Relaxed structures from a DFT study of these cases:
- bis(ethylcyclopentadienyl)ruthenium adsorbed on a full inhibitor layer of octylphosphonic acid (bound by OctPO3H2 → PC8H18O3* + ½ H2; 5.0 per nm²) on bare TiN(100)
- the reaction Ru(EtCp)2 → C14H17Ru* + H* (by C-H scission, on the surface's metal atoms; Ru(EtCp)2 = bis(ethylcyclopentadienyl)ruthenium) at a full inhibitor layer of octylphosphonic acid (bound by OctPO3H2 → PC8H18O3* + ½ H2; 5.0 per nm²) on bare TiN(100)
- the reaction [C8H17O3P]H* + Ru(EtCp)2 → [C8H17O3P]Ru(EtCp)* + EtCpH (Ru(EtCp)2 = bis(ethylcyclopentadienyl)ruthenium) at a full inhibitor layer of octylphosphonic acid (bound by OctPO3H2 → PC8H18O3* + ½ H2; 5.0 per nm²) on bare TiN(100)
- bis(ethylcyclopentadienyl)ruthenium adsorbed on a full inhibitor layer of octylphosphonic acid (bound by OctPO3H2 → PC8H18O3* + ½ H2; 5.0 per nm²), less one molecule per cell, on bare TiN(100)
- the reaction Ru(EtCp)2 → C14H17Ru* + H* (by C-H scission, on the surface's metal atoms; Ru(EtCp)2 = bis(ethylcyclopentadienyl)ruthenium) at a full inhibitor layer of octylphosphonic acid (bound by OctPO3H2 → PC8H18O3* + ½ H2; 5.0 per nm²), less one molecule per cell, on bare TiN(100)
- the reaction [C8H17O3P]H* + Ru(EtCp)2 → [C8H17O3P]Ru(EtCp)* + EtCpH (Ru(EtCp)2 = bis(ethylcyclopentadienyl)ruthenium) at a full inhibitor layer of octylphosphonic acid (bound by OctPO3H2 → PC8H18O3* + ½ H2; 5.0 per nm²), less one molecule per cell, on bare TiN(100)

They can include metastable forms and reference structures, such as a clean host or a free molecule. Learned potentials proposed many of the starting structures, and made any amorphous part.

A slab (C64H144N80O24P8Ti80), relaxed in r2SCAN+rVV10 with the first 80 atoms held:
400
Lattice="13.3585 0 0 0 13.3585 0 0 0 32.5" pbc="T T F"
N 0 0 6
N 6.679 0 6
Ti 4.676 0.668 6
Ti 11.355 0.668 6
N 2.672 1.336 6
N 9.351 1.336 6
Ti 0.668 2.004 6
Ti 7.347 2.004 6
N 5.343 2.672 6
N 12.023 2.672 6
Ti 3.34 3.34 6
Ti 10.019 3.34 6
N 1.336 4.008 6
N 8.015 4.008 6
Ti 6.011 4.676 6
Ti 12.691 4.676 6
N 4.008 5.343 6
N 10.687 5.343 6
Ti 2.004 6.011 6
Ti 8.683 6.011 6
N 0 6.679 6
N 6.679 6.679 6
Ti 4.676 7.347 6
Ti 11.355 7.347 6
N 2.672 8.015 6
N 9.351 8.015 6
Ti 0.668 8.683 6
Ti 7.347 8.683 6
N 5.343 9.351 6
N 12.023 9.351 6
Ti 3.34 10.019 6
Ti 10.019 10.019 6
N 1.336 10.687 6
N 8.015 10.687 6
Ti 6.011 11.355 6
Ti 12.691 11.355 6
N 4.008 12.023 6
N 10.687 12.023 6
Ti 2.004 12.691 6
Ti 8.683 12.691 6
Ti 0 0 8.112
Ti 6.679 0 8.112
N 4.676 0.668 8.112
N 11.355 0.668 8.112
Ti 2.672 1.336 8.112
Ti 9.351 1.336 8.112
N 0.668 2.004 8.112
N 7.347 2.004 8.112
Ti 5.343 2.672 8.112
Ti 12.023 2.672 8.112
N 3.34 3.34 8.112
N 10.019 3.34 8.112
Ti 1.336 4.008 8.112
Ti 8.015 4.008 8.112
N 6.011 4.676 8.112
N 12.691 4.676 8.112
Ti 4.008 5.343 8.112
Ti 10.687 5.343 8.112
N 2.004 6.011 8.112
N 8.683 6.011 8.112
Ti 0 6.679 8.112
Ti 6.679 6.679 8.112
N 4.676 7.347 8.112
N 11.355 7.347 8.112
Ti 2.672 8.015 8.112
Ti 9.351 8.015 8.112
N 0.668 8.683 8.112
N 7.347 8.683 8.112
Ti 5.343 9.351 8.112
Ti 12.023 9.351 8.112
N 3.34 10.019 8.112
N 10.019 10.019 8.112
Ti 1.336 10.687 8.112
Ti 8.015 10.687 8.112
N 6.011 11.355 8.112
N 12.691 11.355 8.112
Ti 4.008 12.023 8.112
Ti 10.687 12.023 8.112
N 2.004 12.691 8.112
N 8.683 12.691 8.112
N 0 0.002 10.236
Ti 4.699 0.67 10.228
Ti 11.332 0.669 10.22
N 2.672 1.336 10.235
Ti 0.654 2.032 10.216
Ti 7.361 2.007 10.23
N 5.347 2.668 10.25
Ti 10.027 3.341 10.228
Ti 3.345 3.356 10.22
Ti 5.998 4.661 10.231
Ti 12.684 4.673 10.225
Ti 1.991 6.004 10.242
Ti 8.695 5.987 10.215
N 6.677 6.68 10.238
Ti 4.652 7.346 10.224
Ti 11.377 7.351 10.227
N 9.351 8.015 10.236
Ti 0.684 8.686 10.229
Ti 7.332 8.71 10.221
N 12.028 9.349 10.248
Ti 3.351 10.018 10.228
Ti 10.024 10.035 10.219
N 1.339 10.684 10.248
Ti 6.006 11.349 10.229
Ti 12.681 11.341 10.226
Ti 2.019 12.666 10.214
Ti 8.67 12.684 10.241
N 9.347 1.334 10.264
N 12.019 2.67 10.258
N 1.334 4.011 10.259
N 8.015 4.006 10.252
N 4.001 5.347 10.261
N 10.69 5.346 10.252
N 0.003 6.679 10.264
N 2.668 8.012 10.265
N 5.34 9.347 10.263
N 8.014 10.689 10.261
N 4.013 12.024 10.255
N 10.682 12.027 10.255
N 6.682 13.357 10.263
Ti 0.001 0 12.214
Ti 2.671 1.334 12.213
Ti 6.68 6.68 12.216
Ti 9.353 8.014 12.217
N 11.371 0.647 12.289
N 4.663 0.689 12.312
N 0.673 1.986 12.339
N 7.357 1.993 12.3
Ti 5.357 2.684 12.341
N 3.346 3.317 12.295
N 10.013 3.358 12.297
N 6.004 4.698 12.322
N 12.695 4.663 12.292
N 1.989 6.02 12.332
N 8.675 6.028 12.333
N 4.688 7.323 12.293
N 11.343 7.374 12.306
N 0.676 8.675 12.297
N 7.352 8.665 12.347
Ti 12.042 9.375 12.335
N 3.337 10.033 12.299
N 10.028 9.998 12.293
Ti 1.357 10.706 12.344
N 6.018 11.336 12.297
N 12.689 11.381 12.31
N 1.999 12.708 12.333
N 8.67 12.699 12.331
Ti 6.676 -0.001 12.37
Ti 9.352 1.336 12.397
Ti 12.039 2.673 12.396
Ti 1.322 3.986 12.388
Ti 8.023 4.025 12.355
Ti 3.982 5.333 12.366
Ti 10.672 5.346 12.372
Ti 13.349 6.683 12.375
Ti 2.667 8.009 12.401
Ti 5.353 9.346 12.41
Ti 8.004 10.66 12.393
Ti 3.999 12.027 12.378
Ti 10.661 12.018 12.352
O 9.599 1.408 14.379
O 11.878 2.573 14.381
O 5.589 2.793 14.414
O 1.495 3.979 14.394
O 7.886 3.96 14.423
O 10.806 5.451 14.36
O 2.885 8.072 14.384
O 5.177 9.203 14.404
O 12.286 9.543 14.415
O 1.254 10.642 14.404
O 8.211 10.65 14.409
O 4.15 12.106 14.372
O 3.74 5.177 14.5
O 13.088 6.622 14.473
O 10.436 11.887 14.466
O 6.434 13.266 14.466
H 11.512 8.443 15.106
H 11.746 11.862 15.114
H 4.848 1.669 15.163
P 10.672 2.118 15.195
P 6.626 3.606 15.206
H 5.045 5.054 15.216
P 11.753 6.309 15.176
P 3.963 8.759 15.214
P 13.319 10.393 15.168
P 5.129 12.909 15.206
H 9.346 3.781 15.346
P 2.48 4.731 15.269
P 9.191 11.44 15.256
H 7.747 13.029 15.306
H 1.063 6.344 15.351
H 2.676 10.449 15.361
O 11.034 7.664 15.536
O 12.684 11.78 15.52
O 4.439 0.893 15.661
O 5.94 4.926 15.696
O 9.988 3.323 15.942
O 1.774 5.959 15.943
O 8.481 12.679 15.898
O 3.292 9.969 15.969
H 11.9 0.348 16.101
H 4.862 6.807 16.102
H 7.769 1.904 16.299
H 3.609 2.938 16.311
H 10.296 9.659 16.381
H 6.117 11.163 16.382
C 11.29 1.134 16.544
H 12.708 4.65 16.501
H 1.035 8.784 16.489
C 4.53 7.736 16.559
C 7.066 2.663 16.656
C 2.914 3.698 16.67
C 12.048 5.491 16.736
H 6.466 8.665 16.682
C 0.334 9.593 16.72
C 9.654 10.482 16.7
C 5.477 11.994 16.704
H 1.991 3.16 16.917
H 10.442 0.654 17.038
H 6.164 2.13 16.969
H 12.889 2.512 16.977
H 11.093 5.051 17.033
H 8.715 10.02 17.029
H 4.527 11.538 16.991
H 12.769 9.128 17.077
H 3.665 7.495 17.185
C 5.679 8.332 17.37
H 1.687 11.165 17.361
C 12.139 1.936 17.53
H 8.386 4.172 17.504
H 0.171 6.857 17.531
H 11.208 11.747 17.515
H 4.307 5.043 17.644
H 6.993 13.266 17.597
C 7.661 3.428 17.842
H 6.533 6.41 17.786
C 0.903 10.531 17.785
C 3.47 4.393 17.914
C 12.625 6.344 17.862
H 5.337 9.219 17.915
C 10.283 11.268 17.85
C 6.088 12.734 17.893
H 0.189 0.383 18.001
H 11.511 2.664 18.057
H 11.9 7.117 18.145
H 0.112 11.207 18.122
H 9.067 1.862 18.207
H 9.605 12.074 18.154
H 5.378 0.124 18.264
C 6.258 7.312 18.345
H 6.868 3.976 18.363
H 2.7 5.038 18.352
H 8.222 8.186 18.403
C 12.841 1.033 18.534
H 4.741 2.761 18.479
H 2.26 9.094 18.618
H 7.113 10.986 18.604
H 0.264 4.667 18.738
C 8.344 2.447 18.787
H 11.25 9.564 18.751
C 3.958 3.376 18.941
H 12.104 0.365 18.997
C 1.47 9.767 18.973
C 6.435 11.75 19.007
C 12.969 5.484 19.068
H 5.479 7.01 19.059
C 7.469 7.821 19.113
C 10.584 10.384 19.054
H 7.603 1.728 19.154
H 0.901 2.523 19.174
H 3.148 2.679 19.193
H 5.526 11.214 19.311
H 8.522 5.965 19.366
H 0.687 9.13 19.406
H 9.658 9.907 19.395
H 12.06 5.002 19.454
C 0.209 1.802 19.628
H 9.796 3.809 19.594
H 2.837 11.293 19.62
H 7.178 8.685 19.724
H 1.227 6.694 19.796
H 5.209 4.81 19.944
H 12.134 11.64 19.857
H 8.01 12.881 19.937
H 1.764 0.372 20.016
C 9.06 3.083 19.967
C 8.097 6.752 19.999
C 2.009 10.707 20.043
H 10.483 1.489 20.22
H 12.842 2.4 20.195
C 4.511 4.006 20.213
C 0.305 6.244 20.188
C 11.22 11.147 20.208
C 7.078 12.383 20.233
H 1.225 11.43 20.29
H 9.973 7.753 20.361
H 6.047 2.544 20.517
H 13.034 7.081 20.518
H 4.432 9.561 20.542
H 10.546 11.954 20.528
C 0.973 0.889 20.574
H 8.35 3.657 20.576
H 7.311 6.268 20.593
H 3.345 8.186 20.597
H 6.425 13.171 20.633
C 9.763 2.046 20.835
H 3.698 4.486 20.776
H 0.295 0.102 20.931
C 9.169 7.285 20.942
H 8.033 10.585 20.926
H 1.181 4.466 21.003
C 5.235 3 21.098
H 12.224 9.455 21.075
H 9.026 1.306 21.174
H 10.259 5.459 21.221
C 3.656 9.08 21.154
C 2.475 10.029 21.326
C 7.378 11.368 21.33
H 4.556 2.178 21.359
H 2.271 2.376 21.439
C 0.644 5.35 21.371
C 11.559 10.266 21.402
H 8.738 8.083 21.563
H 6.448 10.862 21.622
H 11.23 3.355 21.719
H 6.193 8.053 21.73
C 1.577 1.595 21.777
H 13.075 4.971 21.821
C 9.76 6.208 21.843
H 5.025 6.736 21.842
H 1.636 9.48 21.774
H 10.648 9.778 21.768
C 10.477 2.626 22.047
H 2.42 6.389 21.985
H 6.458 4.456 22.106
H 2.751 10.804 22.051
H 3.121 0.151 22.174
H 13.163 11.467 22.187
H 11.882 1.021 22.295
H 0.785 2.117 22.328
C 5.381 7.644 22.338
H 8.975 12.457 22.273
C 5.818 3.602 22.368
H 8.943 5.679 22.351
C 1.488 6.028 22.44
H 11.573 7.265 22.397
H 7.431 2.201 22.546
C 4.258 8.658 22.489
C 12.221 11.027 22.542
C 8.034 11.972 22.564
C 2.303 0.642 22.718
H 9.761 3.189 22.66
H 0.968 6.921 22.816
H 11.584 11.873 22.833
C 11.15 1.564 22.905
C 10.738 6.748 22.876
H 5.01 4.013 22.989
H 4.63 9.55 23.007
H 7.395 12.77 22.966
H 1.612 13.2 23.011
H 3.466 8.249 23.126
H 10.401 0.823 23.21
C 6.63 2.601 23.179
H 2.288 4.192 23.202
H 5.803 7.352 23.302
H 8.957 10.158 23.251
H 5.995 1.746 23.439
H 11.153 5.947 23.494
H 10.249 7.465 23.542
H 13.097 9.295 23.466
C 1.821 5.099 23.6
H 3.561 2.112 23.701
C 8.318 10.951 23.659
C 12.504 10.168 23.767
H 12.567 2.898 23.863
H 7.38 10.463 23.95
C 2.845 1.328 23.964
C 11.828 2.141 24.14
H 0.888 4.773 24.076
H 7.872 4.054 24.204
H 3.697 6.008 24.194
H 11.558 9.772 24.154
C 7.228 3.202 24.443
H 2.037 1.8 24.529
H 0.849 11.286 24.505
H 3.351 0.622 24.626
C 2.739 5.728 24.639
H 9.938 12.031 24.614
H 12.343 1.37 24.718
H 11.097 2.621 24.797
C 13.235 10.933 24.86
C 8.984 11.567 24.881
H 7.83 2.474 24.99
H 6.445 3.562 25.115
H 2.294 6.635 25.06
H 12.661 11.81 25.173
H 8.354 12.344 25.321
H 2.941 5.041 25.464
H 0.049 10.315 25.744
H 9.184 10.822 25.654
